First-principles data

We ran PBEsol on P at the coincidence interface of Mo(001) with TiN(001) (one solute atom per 0.79 nm², matched at 8:9 surface cells, rotated by 45°, TiN strained by -0.7% and -0.7%) (remark: not checked against measurements; an idealized interface, with no sites tried inside the TiN) and found that its E_seg,min (from a bulk Mo substitutional site, negative if bound) is -2.44 eV.
When F at the coincidence interface of Mo(110) with bcc Ta(110) (most stable interstitial site, one solute atom per 0.63 nm², matched at 9:8 surface cells, rotated by 19.5°, Ta strained by 1.1% and 1.1%) is calculated with r2SCAN (remark: not checked against measurements; an idealized interface, with no sites tried inside the Ta; an atom of the conductor has entered the other material; a lower, rearranged form isn't counted), the dopant or impurity segregation energy, bulk Mo substitutional site as zero (negative if trapped) is -1.22 eV.
We ran r2SCAN on Ti at the Σ11 symmetric tilt grain boundary of bcc Mo with boundary plane (332) and tilt axis [1-10] (substituting on the most open Mo site, one solute atom per 0.93 nm²) (remark: this method missed its lab check) and found that its dopant or impurity segregation energy, bulk Mo substitutional site as zero (negative if trapped) is 0.10 eV.
We ran RPBE on interfacial Cu in the Mo(110)/Ta-TaN(0001) coincidence interface (Ta-terminated TaN, WC structure type) (one solute atom per 1.05 nm², matched at 15:14 surface cells, rotated by 0.4°, TaN strained by 1.4% and -0.7%) (remark: not checked against measurements; an idealized interface, with no sites tried inside the TaN) and found that its E_seg,min (from a bulk Mo substitutional site, negative if bound) is -0.33 eV.
When interfacial Ti in the Mo(110)/Si3N4(0001) coincidence interface (beta polymorph of Si3N4) (substituting on the most compressed Mo site, one solute atom per 1.05 nm², matched at 15:2 surface cells, rotated by 19.5°, Si3N4 strained by 3.6% and 1.5%) is calculated with r2SCAN (remark: not checked against measurements; an idealized interface, with no sites tried inside the Si3N4), the dopant or impurity segregation energy, bulk Mo substitutional site as zero (negative if trapped) is -0.66 eV.
When manganese at the coincidence-lattice interface of molybdenum (110) with the oxygen-terminated (0001) face of α-quartz SiO2 (substituting on the most compressed Mo site, one solute atom per 1.19 nm², matched at 17:6 surface cells, rotated by 4.7°, SiO2 strained by -0.9% and -4.3%) is calculated with r2SCAN (remark: not checked against measurements; an idealized interface, with no sites tried inside the SiO2; the partner has distorted), the dopant or impurity segregation energy, bulk Mo substitutional site as zero (negative if trapped) is -0.43 eV.
We ran RPBE on Mg at the Mo(110)/Ru(0001) coincidence interface (one solute atom per 1.05 nm², matched at 15:16 surface cells, rotated by 24.7°, Ru strained by 3% and 0.9%) (remark: not checked against measurements; an idealized interface, with no sites tried inside the Ru) and found that its E_seg,min (from a bulk Mo substitutional site, negative if bound) is -0.36 eV.